Calculations on wurtzite-derived Zn2PN3 with the Bethe-Salpeter equation for an X-ray absorption spectrum (on r²SCAN's bands) yield a Bethe–Salpeter P 1s photoabsorption cross section at the lowest-energy peak of 0.67 Mb.